1. Ga replacing Si near the interface of an amorphous SiO<sub>2</sub> layer on amorphous InGaZnO<sub>4</sub>, a-SiO<sub>2</sub> side, 5.7 Å from interface 1, site with 4 O nearest neighbors: HSE06 hybrid DFT (remark: one site in one model) total spin magnetization in charge state +1 0.00 Bohr magnetons, length of the shortest bond formed by the Ga atom, with O, charge state +1 1.704 Å, intrinsic atomic orbital (IAO) partial charge of Ga in charge state +1 1.31 e
2. reaction Ru(acac)2(CO)<sub>2</sub>* → Ru(acac)2(CO)* + CO* on Ru(0001) precovered with 15.7 Zn per nm², 1.59 nm² cell, acac: acetylacetonate: optB88-vdW//rev-vdW-DF2 (remark: the same calculation in rev-vdW-DF2 missed its lab check on clean surfaces' barriers; it binds differently on the clean surface) change in transition-state energy from the clean surface, with both energies relative to the gas 3.74 eV
3. cleavage of the Si–O bond by aqueous HF<sub>2</sub>⁻ in the Si(OH)<sub>2</sub>F-OSi(OH)<sub>3</sub> cluster model of SiO<sub>2</sub>, associative pathway, 4 additional explicit waters, etchant concentration 1 mol/L: LC-ωPBE-D3(BJ)/SMD//B3LYP-D4 (remark: this method missed its lab check; the change with temperature is unreliable; the vibrations don't confirm a saddle) log10 of the Eyring rate constant per bond (s⁻¹) at 80 °C and 1 M etchant 5.3
4. amorphous In-Ga-Zn oxide (In:Ga:Zn = 2:3:1), O atom (neighbours Ga at 1.86 Å (which has 5 O), Ga at 1.92 Å (3 O), In at 2.21 Å (6 O); 2.36 Å from the defect) at an O vacancy with one H 2.9 Å away (charge -1; as H on metal; the missing O was bonded to 1 In and 2 Ga; the metals nearest to the vacant site are Ga at 1.4 Å, Ga at 1.6 Å, In at 2.2 Å, Ga at 2.8 Å and Ga at 3.5 Å): LAK on r²SCAN geometries (remark: such values missed their lab check; a learned potential made the glass; metals trap two of the electrons, and in HSE06 such forms are almost never as stable as charge +1) C_Q(¹⁷O) 6.62 MHz, electric field gradient asymmetry parameter 0.29
5. the reaction AlCl3* → AlCl2* + Cl* on Al-terminated Al3Ti(110) precovered with 15.0 F per nm², 1.4 nm² cell: harmonic transition-state theory on RPBE//rev-vdW-DF2 (remark: the surface itself rearranges; the layer rearranges into a lower form than its reference; an adsorbed state may be short-lived; the saddle has no imaginary mode on a rigid slab; counts from the reactant's rearranged layer; may include a further rebuilding of the surface; may be too fast, as any rise to the separated fragments isn't counted) lg(k<sub>fwd</sub>/s⁻¹) at 200 °C 6.7, lg(k<sub>fwd</sub>/s⁻¹) at 300 °C 7.6, lg(k<sub>fwd</sub>/s⁻¹) at 400 °C 8.3
6. amorphous In-Ga oxide (In:Ga = 1:5), O atom (bonded to 1 In and 2 Ga; 3.36 Å from the defect) at interstitial H (charge -1; as a hydroxyl; nearest metals Ga at 2.5 Å, Ga at 2.5 Å, Ga at 2.6 Å, Ga at 2.6 Å and Ga at 2.9 Å): r2SCAN meta-GGA (remark: such values missed their lab check; a learned potential made the glass; metals trap two of the electrons, and in HSE06 such forms are almost never as stable as charge +1; includes a lasting rearrangement of the glass) C_Q(¹⁷O) 4.89 MHz, electric field gradient asymmetry parameter 0.31
7. a free-standing (011) film of 8 cation layers cut from polar orthorhombic (Pca21) HfO2, polar axis c, 1×2 cell, with 3 × (F⁻ added on the positive face and O replaced by F on the negative face) per 74 Å² cell: one-shot HSE06 on r²SCAN+rVV10 orbitals and geometries (remark: not checked against measurements; includes the effect of the field from its faces' net charge; the bare film is only metastable; it may have no barrier to the lower form; only metastable) formation energy per surface charge pair from the bare film and HF, with H<sub>2</sub>O as byproduct (negative values are favorable) -3.137 eV
8. gaseous GeHI, name: iodogermylene: binary-encounter-Bethe (BEB) theory on G0W0 levels//ωB97X-D3(BJ) (remark: this method missed its lab check) maximum total EI cross section 10.4 Å²
9. (010) surface of NiSi (indexed in Pnma with b as the shortest axis), initially clean, following adsorption of 10.6 sulfur atoms per nm², 1.13 nm² slab cell: r²SCAN+rVV10 (remark: a rebuilt layer, which a real surface needn't reach; from a provisional projection; the starting surface has a lower form) baseline mean ICOHP per surviving Ni–Si back bond, prior to modification, surface Ni that goes on to bond 2 added S -2.17 eV, post-modification mean ICOHP of surviving back bonds to Si at surface Ni bonded to 2 added S -2.09 eV
10. zinc-blende ZnS(110) with one H<sub>2</sub>S per top-layer Zn, one third dissociated to SH + H, surface Zn atom (bonded to 3 S, and to Cl of the adsorbate; 2.1 Å below the adsorbate-free surface's top heavy atom) beside reacted HfCl4 (turned into Cl4H2HfS (with H2S from the slab, on S and Zn)), at a coverage of 0.82/nm²: r²SCAN ΔSCF on r²SCAN+rVV10 geometries (remark: its lab check passed, but had no case like this; the surface is metastable, as it has a lower form; its calibration, in a metal, may not carry over; other products may be lower) Zn 2p3/2 core ionization energy (relative to the vacuum level of the surface with no adsorbate, calibrated using one experimental peak) 1026.62 eV
11. α-cristobalite SiO<sub>2</sub>(101) with a single-silanol density of 4.9 nm⁻², band of the Si-O stretch of OH bonded to Si and Zr (one mode per cell) at the reacting site before the step Zr-O-H* + Hf(NMe2)4 → Zr-O-Hf(NMe2)3* + HNMe2 (earlier: ZrCl4 binds at O-H and loses Cl as HCl, then H2O replaces the grafted group's Cl with OH, releasing HCl (three times)), 1.6 nm² per periodic cell: DFT (PBEsol) (remark: not checked against measurements; rough, from few k-points) per-cell infrared absorption intensity summed over x and y in the surface plane 220 km/mol
12. beta-Ga<sub>2</sub>O<sub>3</sub> (C2/m, no. 12), Bi-on-Ga substitution (BiGa), Ga(oct) site, charge state 0, [defect] = 1 × 10²⁰ cm⁻³: HSE06 (partly with r²SCAN force constants) + T-matrix and Boltzmann transport (remark: the same calculation in r2SCAN missed its lab check) average phonon-defect scattering rate at 1.5 THz due to force-constant changes only 4.5 ns⁻¹, average phonon-defect scattering rate at 2 THz due to force-constant changes only 64 ns⁻¹, average phonon-defect scattering rate at 3 THz due to force-constant changes only 64 ns⁻¹, average phonon-defect scattering rate at 4 THz due to force-constant changes only 91 ns⁻¹, average phonon-defect scattering rate at 6 THz due to force-constant changes only 69 ns⁻¹
13. the reaction Al(C2H5)3I* → Al(C2H5)3* + I* on Al/Cu-terminated η2-CuAl(001) (axes b < c < a): rev-vdW-DF2 (remark: this method puts whole depositions too far uphill) reaction energy for separately adsorbed reactants and products -0.35 eV
14. Cu (Fm-3m, no. 225), ordered substitutional alloy with Ca occupying 1/16 of the Cu sites, Cu<sub>15</sub>Ca (neutral, Im-3m), loaded in tension along [110] with the transverse and shear stresses relaxed: RPBE true tensile stress at 1% strain 0.83 GPa, true tensile stress at 2.5% strain 1.70 GPa, true tensile stress at 5% strain 2.39 GPa, true tensile stress at 6.2% strain 2.50 GPa, true tensile stress at 7.5% strain 2.43 GPa, true tensile stress at 10% strain 1.87 GPa
15. ferroelectric Pca2_1 Hf<sub>0.5</sub>Zr<sub>0.5</sub>O<sub>2</sub>(001) film sandwiched between Nb-terminated NbN(111) electrodes under short-circuit conditions, 8 cation planes thick, ordered alloy, rock-salt NbN strained to fit the film, abrupt single-domain model, polarization counted from cubic fluorite, polarized from bottom to top, with one O moved from the film's outermost layer into the electrode at the top interface, one per 79 Å², neutral cell, planes counted from the interface that the polarization points away from: r²SCAN+rVV10 (remark: not checked against measurements; an electrode reconstructed) average atoms-in-molecules (AIM) charge per cation in cation layer 7 2.65 e, average atoms-in-molecules (AIM) charge per cation in cation layer 8 2.01 e
16. a Si vacancy near the interface of SiO2 on 4H-SiC(1-100), 3.7 Å into the 4H-SiC from interface 1, at a site bonded to 4 C: HISS (remark: one site in one model; the same calculation in HSE06 missed its lab check) (-1/-2) charge transition level above the VBM of 4H-SiC 2.74 eV, (-2/-3) charge transition level above the VBM of 4H-SiC 3.27 eV
17. zinc-blende GaAs (F-43m), Si on As's site next to a vacancy of Ga, charge -1, spin 1/2, about Cs symmetry, nucleus: Ga with 4 As at 2.45 to 2.48 Å, 6.04 Å from the atom with the most spin, mean of 2 alike: r²SCAN on HSE06 geometries (remark: this charge is never the stable one; the isotropic part lacks core polarization; in a test radical the isotropic part was over 25% off the all-electron value) gallium-69 contact hyperfine constant 66.2 MHz, ⁶⁹Ga anisotropic hyperfine parameter b (A∥ = a + 2b) 4.94 MHz
18. the reaction MoH2Cp2* → MoH2(cyclo[CCHCHCHCH])(Cp)* + H* on Mo(110): RPBE//rev-vdW-DF2 (remark: an adsorbate's ring lies on the surface, and has nearly left its metal; it probably has a faster way to split) intrinsic activation energy of the surface step, from the adsorbed reactant 1.01 eV
19. Ca and Ti co-doped wurtzite AlN (16.7% and 16.7% of cation sites, respectively), (0001) film, ε<sub>xx</sub> = ε<sub>yy</sub> = -3%, single SQS cell (Al<sub>32</sub>Ca<sub>8</sub>Ti<sub>8</sub>N<sub>48</sub>), lowest unconstrained switching pathway found, 48 f.u. switched: DFT-LDA (remark: not checked against measurements) ferroelectric switching energy barrier 62.4 meV per formula unit
20. single tin adatom on a bare RuAl(110) surface, no chemical reaction with the support: r²SCAN+rVV10 (remark: this method missed its lab check; the program warned about an electronic state; the slab's magnetism may be an artefact) energy required to remove the adatom from the surface to vacuum as a free atom 4.65 eV
21. quartz-type GeO<sub>2</sub>, H-F pair (H<sub>i</sub>–F<sub>O</sub>), charge +1, spin 1/2, about C1 symmetry, nucleus: O with 2 Ge at 1.77 to 1.78 Å, 2.42 Å from the atom with the most spin: HSE06 hybrid DFT (remark: this charge is never the stable one) ¹⁷O Fermi contact term -165 MHz, anisotropic part b of the ¹⁷O hyperfine interaction (A∥ = a<sub>iso</sub> + 2b) -13.9 MHz, net spin within the atom's Voronoi cell 0.114 electrons, net s-electron spin within the atom's projector augmented-wave sphere 0.018 electrons, p contribution to the site's PAW-sphere spin magnetisation 0.067 electrons
22. NH<sub>4</sub>⁺-assisted Ge–Si cleavage by aqueous HF<sub>2</sub>⁻ in the GeH(SiH<sub>3</sub>)(OH)-SiH<sub>3</sub> model of SiGe, with 3 extra waters treated explicitly, 1 mol L⁻¹ preassembled etchant, direct pathway involving no adduct: r²SCAN-D4/SMD//B3LYP-D4 (remark: this method missed its lab check; the change with temperature is unreliable; ωB97M-V's barriers for Ge and SiGe are far above those from measured etch rates) log10 of the reaction rate per bond in 1/s from the Eyring equation at 80 °C with the preassociated etchant complex at 1 M -8.2
23. cubic diamond (C), substitutional W (WC), 1 × 10²⁰ cm⁻³ defects in the -1 charge state, 1 unpaired electron each, excluding scattering by free carriers: PBEsol (partly with r²SCAN force constants) + T-matrix and Boltzmann transport (remark: the same calculation in r2SCAN missed its lab check on dopants that give free carriers; leaves out scattering by the defect's spin or reorientation; rough, as its electronic state depends on the k-points; rough, as its distortion may be an artifact of one k-point; the force constants are rough; sensitive to a small gap between the defect's levels) reduction in lattice thermal conductivity at room temperature 85 %, increase in thermal resistivity at room temperature 2.5 m K/kW
24. non-crystalline Ga-Zn oxide of metal composition Ga:Zn = 5:1, Ga atom (neighbours O at 1.83, 1.85 and 1.86 Å; H at 1.56 Å; nearest metal Ga at 2.87 Å; 1.56 Å from the defect) at an O vacancy holding one H (charge +1; as H on metal; the missing O was bonded to 2 Ga and 1 Zn; nearest metals Ga at 1.6 Å, Zn at 2.3 Å, Ga at 2.8 Å, Ga at 2.8 Å and Ga at 3.2 Å): LAK ΔSCF on r²SCAN geometries (remark: not checked against measurements; a learned potential made the glass; without the cell's charged background, about 0.2 eV higher per unit of positive charge) Ga 2p XPS binding energy shift vs. the mean over Ga atoms in the defect-free film -0.24 eV